Calculated properties

With SevenNet-l3i5 (machine-learned potential), we obtain for LaGeNbO6 [P-31c] a VRH shear modulus G of 51.76 GPa, an aggregate Young's modulus Y (VRH) of 137.7 GPa, an elastic tensor component C11 of 243.0 GPa, an elastic tensor component C12 of 120.6 GPa, an elastic tensor component C13 of 89.99 GPa and an elastic tensor component C33 of 165.9 GPa.
With HSE06, we obtain for NiAs-type NbS [P6₃/mmc] (+1.5% strain applied along the [1-100] axis) a DOS near EF (about ±0.2 eV) of 0.533 states/eV per atom, a mean Fermi velocity ⟨vF⟩ of 6.642 10⁵ m/s, a strain energy per atom of 1.824 meV atom⁻¹ and a σ_uniaxial (tensile > 0) of 2.864 GPa.
Calculations on Mn₆FeCo₅ [Immm] with PBEsol yield a unit-cell edge length a of 3.963 Å, a b lattice parameter of 5.602 Å, a unit cell dimension c of 11.89 Å, a density of 8.553 g/cm^3 and a mean distance to the closest neighbouring atom of 2.422 Å.
With WC, we obtain for Ta₅Mn₄Fe [P4/mmm] a total magnetic moment per atom of 0.06 μ_B/atom.
Calculations on Cu₂HgGeSe₃Te [Amm2] with BEEF-vdW (remark: doubtful: it includes the strain energy of another functional's geometry) yield a formation energy per atom of -0.15 eV per atom.
Calculations on Mn2N [Pnnm] with optB86b-vdW+SOC yield a DOS near EF (about ±0.2 eV) of 0.723 states/eV per atom, a maximum spin magnetic moment on a single atom of 2.103 μB and a maximum absolute local orbital moment of 0.012 μB. When Mn2N (ξ-Fe2N type, Pbcn) is measured, the ordered moment is 1.4 μB (for Mn, 230 K, neutron diffraction).
Calculations on Ruddlesden-Popper Ba₂ZrO₄ (+2% strain applied along the [001] axis) with HSEsol yield a strong-absorption onset (α = 10 μm⁻¹) of 5.535 eV, a reflectance at 589 nm of 11.24 %, an index of refraction at 589 nm of 2.009, an absorption index k at 589 nm of 0.000, an index of refraction at 193 nm of 2.721 and an absorption index k at 193 nm of 0.768.
With HSE06, we obtain for SrMnPb [P4/nmm] (remark: not the ground state) a total magnetic moment per atom of 1.61 μ_B/atom.
Calculations on DyRbSe2 [R-3m] with PBEsol yield a mean Fermi velocity ⟨vF⟩ of 0.439 10⁵ m/s, a spin polarization near EF of -99.68 % and a maximum spin magnetic moment on a single atom of 4.799 μB.
Calculations on ordered Ga₀.₅Al₀.₅N [Cm] ((100)-plane biaxial strain: -0.75%) with r2SCAN yield a V/N of 10.8 Å^3/atom.
With HSE06, we obtain for GeSi₆C [Amm2] (-0.75% strain applied along the [001] axis) a DOS near EF (about ±0.2 eV) of 0.030 states/eV per atom.
Calculations on TiTaNbCo [F-43m] (at the lattice parameters of TiTaMoCo) with MACE-MPA-0 (machine-learned potential) yield a VRH shear modulus G of 62.93 GPa, an aggregate Young's modulus Y (VRH) of 174.8 GPa, an elastic tensor component C11 of 378.0 GPa, an elastic tensor component C12 of 203.2 GPa, an elastic tensor component C44 of 50.39 GPa and a Poisson's ratio (Hill) of 0.389.